[DFT (r2SCAN)] AlGa3PAs2Sb (P1, No. 1): heat of formation = -0.4 eV per atom
[r2SCAN+D3(BJ)] Ti2Mo3S10 (Cm): heat of formation = -1.2 eV per atom